Computed values

Ti$_{2}$SnO$_{5}$ (titanium tin oxide) [No. 59] by hybrid DFT (HSE06) → net magnetic moment μ 0.00 Bohr magnetons per atom
ordered PtSe$_{0.5}$S$_{0.5}$ [No. 115] by DFT (r2SCAN) → net magnetic moment μ 0.00 Bohr magnetons per atom
LiAl(CO3)2 [R-3] by r2SCAN+U → net magnetic moment μ 0.00 Bohr magnetons per atom
Bi$_{2}$O$_{2}$Se [No. 139] by DFT (r2SCAN) → net magnetic moment μ 0.00 Bohr magnetons per atom
Na$_{6}$MnCl$_{8}$ (sodium manganese chloride) [No. 225] by DFT (r2SCAN) → net magnetic moment μ 0.00 Bohr magnetons per atom
wurtzite-stannite Ag2ZnGeS4 by DFT (r2SCAN) → net magnetic moment μ 0.00 Bohr magnetons per atom
NdAl3(BO3)4 [R32] by DFT (r2SCAN) (remark: 4f moments left out) → net magnetic moment μ 0.00 Bohr magnetons per atom
perovskite CaMoO$_{3}$ by DFT (r2SCAN) → net magnetic moment μ 0.00 Bohr magnetons per atom